Calculated properties

GGA-PBEsol gives Sb on the Al site in alpha-Al2O3 (space group R-3c) (charge +2) a d_Sb–O (3 nearest O) of 1.94 Å, a k_stretch(Sb–O) for the 3 nearest O atoms of 17.2 eV/Å², a 4th to 6th shortest Sb–O interatomic distance of 2.01 Å and a radial spring constant between antimony and the 4th to 6th closest oxygen atoms of 10.2 eV/Å². r²SCAN+rVV10//rev-vdW-DF2 gives an adlayer of SiH on Ru(10-15) (1.35 nm² cell) (remark: at best metastable in rev-vdW-DF2) a mean energy of formation per adsorbate from SiH4(g) and H2(g) at 3.0 per nm² of -2.61 eV and a mean energy of formation per adsorbate from SiH4(g) and H2(g) at 14.8 per nm² of -1.63 eV. HSE06 on r²SCAN geometries predicts that a Zn atom (bonded to 4 O at 1.88 to 2.06 Å) in underdense amorphous InGaZnO4 of density 4.75 g/cm³ (defect-free, quenched sample 8) (remark: such values missed their lab check; a learned potential made the glass) has a C_Q(⁶⁷Zn) of 29.2 MHz. ωB97M-V//ωB97X-D3(BJ) gives the gas-phase dissociative ionization e⁻ + Mg(NMe2) → Mg + NMe2⁺ + 2 e⁻ (remark: not checked against measurements; unsure, as CCSD(T) disagrees; a ground state's spin is unsure; the ion is taken intact, though it has a lower isomer) a reaction threshold energy from thermochemistry at 0 K of 9.85 eV. harmonic transition-state theory on rev-vdW-DF2 gives the decomposition of chemisorbed or physisorbed Al(CH3)2Cl2 to surface-bound Al(CH3)2Cl and Cl on Al/Ni-terminated NiAl(110) (remark: this method missed its lab check on barriers) a decadic logarithm of the forward rate coefficient in s⁻¹ at 200 °C of 8.9, a decadic logarithm of the forward rate coefficient in s⁻¹ at 300 °C of 9.5, a decadic logarithm of the forward rate coefficient in s⁻¹ at 400 °C of 10.0 and a log10 of the reverse rate constant in s⁻¹ at 300 °C, per site at unit coverages of 9.2. optB86b-vdW on r²SCAN geometries gives Cu migration by the interstitial mechanism in MoSi2 (space group I4/mmm) (remark: not checked against measurements; may not be converged with the cell's size) a dissolution energy of Cu at the rate-limiting saddle point (reference: bulk copper) of 6.14 eV. ωB97M-V//ωB97X-D3(BJ) predicts that the gas-phase oxidative addition IrCp(CO) + CH4 → IrH(CH3)Cp(CO) (remark: this method missed its lab check on transition metals' reaction enthalpies; strong spin-orbit coupling is left out) has a ΔH_r(T = 298 K) of -158.9 kJ mol⁻¹, a ΔG_rxn (100 °C, 1 bar) of -101.2 kJ mol⁻¹, a ΔG_rxn (200 °C, 1 bar) of -85.7 kJ mol⁻¹, a ΔG_rxn (300 °C, 1 bar) of -70.5 kJ mol⁻¹ and a ΔG_rxn (400 °C, 1 bar) of -55.4 kJ mol⁻¹. rev-vdW-DF2//r²SCAN+rVV10 predicts that the etch step (*Si)3SiH + H2O(g) + H2O(g) → (*Si)3Si(OH) + H2(g) + H2O(g) (H2O replacing H, with a second H2O as the proton's relay) on Si(111) with one H on each top Si atom (1.15 nm² cell) (remark: r2SCAN+rVV10 missed its lab check on barriers) has an E(TS) − E(adsorbed state) of 1.12 eV, a transition-state energy relative to the separated reactants of 0.68 eV, an E_a,rev (from the adsorbed products) of 1.58 eV and a maximum energy climb along the path through desorption, from any state to a later one of 1.12 eV.